Calculated properties

Calculations on gaseous Co(thd)2 (thd: 2,2,6,6-tetramethyl-3,5-heptanedionato) with ωB97M-V//PBE0-D3(BJ) yield an energy of the doublet relative to the quartet of 35.5 kJ/mol.
Calculations on gaseous Co(acac)2 (acac: acetylacetonate) with ωB97M-V//PBE0-D3(BJ) yield an energy of the doublet relative to the quartet of 42.2 kJ/mol.